According to r2SCAN+SOC, As replacing Sn (As_Sn) in Sn2Ru [I4/mcm] (site fraction 1/16) (remark: doubtful: it includes the strain energy of another functional's geometry) has an energy of substitution of 0.0 eV.
According to PET-OMat-S (machine-learned potential), a neutral Mo vacancy in NbW4Mo [P3m1] (36-atom cell, from the pure elements) has a formation enthalpy of 4.1 eV.
According to PBEsol, Hf2Ge (100) [I4/mcm] (thickness t = 9.8 Å) has a work function of 3.2 eV.
At the HSE06 level, Al3Ru6NbTi2 (10-10) [P-3m1] (thickness t = 11.1 Å) shows a calculated bandgap of 0.0 eV.
At the HSE06 level, a neutral Nb vacancy (Vac_Nb) in NbVO4 [Pmma] (24-atom supercell, elemental reference states) (remark: doubtful: it includes the strain energy of another functional's geometry) shows a formation enthalpy of 4.5 eV.
At the TM level, B replacing C (B_C) (next to 3 Hf and 3 W) in WNb2Hf2C5 [R3m] (site fraction 1/20) (remark: doubtful: it includes the strain energy of another functional's geometry) shows an energy of substitution of 0.1 eV.
According to SCAN0, Ca3SbBr3 [Pm-3m] has a calculated largest gap near EF of 3.356 eV and a calculated E_LUMO − E_HOMO of 3.356 eV.
At the rMS-RPBEl level, ThNa2K2O4 (001) [C2/m] (thickness t = 14.2 Å) shows an electron affinity χ of 0.8 eV.
At the r2SCAN level, In substituting for Ti in TiS2 [I41/amd] (1 in 8) shows an energy of substitution of 3.7 eV.
According to PBEsol, AlHf2B6 (10-10) [P6/mmm] (thickness t = 9.2 Å) has a density of states N(E) averaged over approximately EF ± 0.2 eV of 0.367 states/eV per atom.
According to vdW-DF, a neutral Sn vacancy (V_Sn) (next to 6 Ag, 2 In and 4 Sn) in Sn2InAg7Au2 [Amm2] (periodic cell with 36 atoms) (remark: doubtful) has a density of states N(E) averaged over approximately EF ± 0.4 eV of 0.244 states/eV per atom.
According to PBEsol, hexagonal GaYO3 [P63cm] has a ΔHf of -2.8 eV per atom.